anatase HfO2 (I41/amd) by MS2 → energy relative to the fluorite structure -25.50 meV/atom
ZrO2 (P42/nmc) by SevenNet-0 (machine-learned potential) → energy relative to the fluorite structure -24.76 meV/atom